First-principles data

the first transition state in the aqueous oxidation of the Si-H bond of Si-H at a corner of a ten-atom cage cut from silicon and capped with H, as on a (111) face (a cluster model of silicon) by H2O2 with NH3, 3 further explicit waters, etchant at 1 mol/L, its parts already together, multistep oxidation; at this point: Si-O forms by ωB97M-V/SMD//B3LYP-D4 => Wiberg index of the scissile Si–H bond to the leaving group 0.93, IAO charge on the central Si atom 0.19 e, leaving-hydrogen IAO charge -0.11 e, Si-O WBO (bond being formed) 0.14